Computed values

formula & symmetry & case & theory & remark & result \\
\hline
MgO & Fm-3m & F on O's site next to Ti on Mg's site, charge +1, spin 1, about C4v symmetry, nucleus: Ti with 5 O at 2.13 to 2.16 Å and 1 F at 2.24 Å, part of the defect and with the most spin & DD-PBE0 on HSE06 geometries & not checked against measurements & quadrupole coupling constant eQV_zz/h for titanium-47 -14.6 MHz \\
gaseous Ni(CO)2(PMe3) & - & name: dicarbonyl(trimethylphosphine)nickel & G0W0@ωB97X-D3(BJ)//ωB97X-D3(BJ) & not checked against measurements & vertical ionization energy from occupied level 13 (counted from the HOMO, degenerate levels as one) 15.2 eV; vertical ionization energy from occupied level 14 (counted from the HOMO, degenerate levels as one) 15.2 eV; vertical ionization energy from occupied level 15 (counted from the HOMO, degenerate levels as one) 15.2 eV; vertical ionization energy from occupied level 16 (counted from the HOMO, degenerate levels as one) 15.6 eV; vertical ionization energy from occupied level 17 (counted from the HOMO, degenerate levels as one) 18.2 eV; vertical ionization energy from occupied level 18 (counted from the HOMO, degenerate levels as one) 18.2 eV \\
Al at the coherent Rh(111)/Ru(0001) interface & - & areal solute density 1/0.75 nm⁻², commensurate 1:1 surface cells, θ = 0°, ε(Ru) = -0.6%, -0.6% & GGA-PBEsol & not checked against measurements; an idealized interface, with no sites tried inside the Ru & lowest segregation energy, referenced to a substitutional site in bulk Rh (negative values favour segregation) 0.02 eV \\
I/Si(100), coverage 6.8 I nm⁻², adsorbed on the clean p(2×2) buckled-dimer reconstruction & - & removal of one surface atom as SiI2(g), lateral cell area of 1.18 nm² & RPBE//r2SCAN+rVV10 & not checked against measurements; an upper bound & energy of removal at the most favourable site found, using surface ligands where any are needed 2.84 eV \\
aqueous-phase hydrolysis of the W-O linkage by H$_3$O⁺ in the WO$_2$(OH)-OWO$_2$OH cluster representing WO$_3$ & - & etchant 1 mol dm⁻³, 1 additional explicit solvent water, hydrolytic cleavage & PBE0-D3(BJ)/SMD//B3LYP-D4 & this method missed its lab check; rough, as its top isn't a saddle; the metal has fewer neighbors than in many solids, so may react far more easily than its film; the metal may hold too few waters; with so few waters the barrier may be far off; ωB97M-V's barriers on metals are below measured ones; forms with a further bridge, which can be much lower, were left out & maximum Gibbs energy rise from the reactants or any minimum to a later transition state at 25 °C 53.9 kJ/mol; log10 of the pseudo-first-order Eyring rate constant per bond in s⁻¹ at 25 °C and 1 mol/L etchant 3.3 \\
single Fe adatom on bare CoSi2(111), ending in a Si-Co-Si trilayer & - & - & RPBE & the same calculation in r2SCAN+rVV10 missed its lab check on barriers & lowest hopping diffusion barrier 1.698 eV \\
self-supporting (011)-cut sheet of orthorhombic HfO$_2$ (polar space group Pmn2_1, No. 31) made up of 5 layers of cations & - & indexed on a 3.4 × 5.1 × 3.8 Å cell, with 1 × (OH⁻ added on the positive face and H⁺ added on the negative face) per 43 Å² cell, faces named by its polarization as cut & r2SCAN on r2SCAN+rVV10 geometries & not checked against measurements; the film left that phase as it relaxed, and what it became depends on the search; rough, as the bare film leaves this phase & reaction energy relative to the bare film per pair of charges added to the surfaces, with uptake of H$_2$O (negative if favorable) 0.018 eV \\
ordered In$_{0.25}$Al$_{0.75}$As & P$\bar{4}$3m, no. 215 & Al-site Li, atomically ordered alloy & HSE & may be too deep; not converged with the cell's size & acceptor ionization energy (0/-) 0.34 eV; acceptor level (0/-) below E$_c$ 1.81 eV; double acceptor level (-/2-) above E$_v$ 0.60 eV; double acceptor level (-/2-) below E$_c$ 1.55 eV \\
Nb monomer at a close-packed step on Ir(100) & - & - & transition-state theory on r2SCAN+rVV10 & this method missed its lab check on barriers & jump rate per path parallel to the step at its foot, 25 °C 0.00018 s⁻¹; jump rate per path parallel to the step at its foot, 100 °C 0.36 s⁻¹; jump rate per path parallel to the step at its foot, 250 °C 2100 s⁻¹; jump rate per path parallel to the step at its foot, 400 °C 250000 s⁻¹ \\
non-crystalline In–Ga–Zn oxide with [In]:[Ga]:[Zn] = 2:3:1 & - & O atom (neighbours Ga at 1.90 Å (which has 5 O), Ga at 1.99 Å (5 O), In at 2.22 Å (6 O), In at 2.37 Å (6 O)), no defects, quench #2, broadening = 1 eV, energy calibrated to expt. ZnO peak & r2SCAN with a full core hole & such values missed their lab check; a learned potential made the glass & X-ray absorption onset E$_{onset}$ at the O K edge (0.25 Mb criterion) 532.63 eV; centroid energy of the O K-edge absorption spectrum between 528 and 548 eV 538.69 eV; position of the 1st of 3 absorption peaks at the O K edge 534.1 eV; hν at the 2nd of 3 O K-edge absorption maxima 538.4 eV; O K-edge XANES peak position (peak 3 of 3) 543.2 eV \\
O dangling bond (backed by one Si) with added H near the interface of SiO2 on Si(111) (model 2) & - & depth in a-SiO$_2$ = 0.7 Å, relative to interface 2 & r²SCAN & one site in one model; a lower structure may be missing; the same calculation in HSE06 missed its lab check & binding energy with respect to atomic H (positive = exothermic binding), q = 0 → 0 4.34 eV; binding energy referenced to a single H atom in vacuum (p-type limit with E$_F$ at the Si VBM, positive for exothermic binding) 4.34 eV; BE relative to gas-phase atomic H (E$_F$ = (E$_C$ + E$_V$)/2 of Si, positive = favorable binding) 4.13 eV; binding energy E$_b$ with respect to a free H atom (E$_F$ at the Si CBM, E$_b$ > 0 if bound) 3.75 eV \\
Cl on O's site in amorphous In-Ga-Zn oxide (In:Ga:Zn = 1:2:1) & - & at an O site originally bonded to Zn at 1.93 Å, Zn at 1.94 Å, Zn at 2.01 Å, Ga at 2.02 Å & HSE06 (relaxed in HSE06) & a learned potential made the glass; not checked against measurements; one site in one model & Fermi level, counted upwards from the conduction band minimum, at which the ion takes two electrons and parts into a neutral O vacancy and a distant ion (charge +1) 0.95 eV \\
zircon (ZrSiO$_4$) & - & H interstitial neighboring Zr-site La, charge +2, spin 1, about C1 symmetry, nucleus: O with 1 Si at 1.60 Å, 1 Zr at 2.17 Å and 1 La at 2.41 Å, 2.33 Å from the atom with the most spin & DD-PBE0 on HSE06 geometries & the defect's images may have set the spin's place & ¹⁷O isotropic hyperfine coupling constant -5.77 MHz; uniaxial hyperfine constant b of the oxygen-17 nucleus (A∥ = a + 2b) -15.9 MHz; oxygen-17 quadrupole coupling constant (QCC) 4.46 MHz; Voronoi atomic spin population ρ 0.179 electrons \\
rutile GeO2 & P42/mnm & Ga on Ge's site next to Si on Ge's site, charge +1, spin 1, about Cs symmetry, nucleus: O with 3 Ge at 1.89 to 1.90 Å, 2.64 Å from the atom with the most spin, mean of 2 alike & HSE & - & oxygen-17 hyperfine interaction tensor eigenvalue closest to zero 0.61 MHz; intermediate-magnitude principal value of the ¹⁷O hyperfine tensor 0.88 MHz; largest-magnitude principal value of the ¹⁷O hyperfine tensor -7.56 MHz; core contribution to the ¹⁷O Fermi contact term 2.15 MHz \\
α-cristobalite SiO2(101) with 4.9 single silanols per nm² & - & reaction O-H* + O-AlMe2* → (O)2AlMe* + CH4 (later ligand exchange; following O-H* + AlMe3 → O-AlMe2* + CH4; the grafted Al is bonded to one O and one OH of the surface), 1.63 nm² cell & rev-vdW-DF2//r2SCAN+rVV10 & r2SCAN+rVV10 missed its lab check on barriers & barrier height ΔE‡ 0.56 eV; reverse barrier height measured from the adsorbed product state 1.44 eV \\
gaseous TeMe(NiPr2)⁻ & - & doublet, in loosely held pieces, anion of: (diisopropylamido)(methyl)tellurium & ωB97X-D3(BJ) & - & zero-point vibrational energy 6.231 eV \\
interstitially incorporated Ru in amorphous MgAl$_2$O$_4$ & - & +1 charge state, Fermi level at the middle of the gap, averaged over supercells using the most stable site in each & PBEsol on r2SCAN geometries & not checked against measurements; a learned potential made the glass & formation energy in the Ru-rich limit (bulk Ru reference) 4.80 eV; incorporation energy relative to an isolated Ru atom -2.97 eV \\
interstitially incorporated Ru in amorphous Y$_2$O$_3$ & - & -1 charge state, Fermi level at the middle of the gap, averaged over supercells using the most stable site in each & PBEsol on r2SCAN geometries & not checked against measurements; a learned potential made the glass; charge or spin leaves the guest in some cells; the glass settled further in some cells & formation energy in the Ru-rich limit (bulk Ru reference) 4.88 eV; incorporation energy relative to an isolated Ru atom -2.89 eV \\
a single W adatom on Al(111) with Pt in a quarter of its top layer & - & - & r2SCAN+rVV10 & this method missed its lab check on metal adatoms; the adatom is metastable, as it's lower once it enters or rearranges the surface; the added element's arrangement is assumed & E$_{ad}$, free-atom reference (negative for exothermic adsorption) -3.448 eV \\
thermal ALD of CuAl2 on Al/Cu-terminated θ-CuAl2(101) from [CuI]3, then AlCl3, then H2 & - & doses: 10 Pa for 2 s then 100 Pa for 10 s then 100 Pa for 10 s, with 5 s purges & a mean-field microkinetic model on r2SCAN+rVV10//rev-vdW-DF2 (worse than guessing on published processes) & this model missed its lab check; growth may be false or begin too cold, as the functionals may put it too far downhill; growth from the precursor alone may be false; saturation is unsure, as dense layers rebuild the surface; unlimited, CVD-like growth from an endless supply of gas, off the film's composition, with solid CuI favoured & net Al deposition per ALD cycle at 100 °C 0.00 atoms/nm²; net Cu deposition per ALD cycle at 100 °C 68 atoms/nm²; net Al deposition per ALD cycle at 200 °C 0.00 atoms/nm²; net Cu deposition per ALD cycle at 200 °C 7300 atoms/nm² \\
MoO$_2$Br$_2$···Si(NH$_2$)(OSiH$_3$)$_3$ precursor complex en route to MoO(OSi(OSiH$_3$)$_3$)(NH$_2$)Br$_2$ in the gas phase & - & singlet; second reactant: a molecular model of an amino group on oxide; surface modeled: silicon oxynitride & ωB97X-D3(BJ) & - & length of the Si–N bond that is cleaved in the reaction 1.76 Å; Mayer bond order of the Si–N bond broken in the reaction 1.06; distance between the Mo and N atoms that become bonded in the reaction 2.36 Å; Mo-N Mayer bond order (bond formed by the reaction) 0.40; distance between the Si and O atoms that become bonded in the reaction 4.10 Å; Si-O Mayer bond order (bond formed by the reaction) 0.00 \\
a-InGaZnO$_4$ model prepared by cooling at 3 K/ps & - & O atom (bonded to 1 In and 3 Zn at 1.97 to 2.08 Å), pristine, quenched model 6 & LAK on r2SCAN geometries & such values missed their lab check; a learned potential made the glass & nuclear quadrupole coupling constant C_Q of ¹⁷O -2.48 MHz \\
single W adatom on the Ru_0.75Ag_0.25 top layer of Ru(0001) & - & - & transition-state theory on r2SCAN+rVV10 with PBEsol's prefactor & not checked against measurements; the slab's magnetism may be an artefact; the added element's arrangement is assumed & rate constant k$_{hop}$(25 °C) per path, easiest direction 7.1e-31 s⁻¹; rate constant k$_{hop}$(100 °C) per path, easiest direction 2.6e-22 s⁻¹; rate constant k$_{hop}$(250 °C) per path, easiest direction 1.5e-12 s⁻¹; rate constant k$_{hop}$(400 °C) per path, easiest direction 3.7e-07 s⁻¹ \\
amorphous Ga-Zn-O with Ga:Zn = 5:1 & - & Ga atom (bonded to 5 O at 1.82 to 2.25 Å), pristine, quenched model 8 & r2SCAN with semicore states & such values missed their lab check; a learned potential made the glass & ⁷¹Ga C_Q -26.9 MHz \\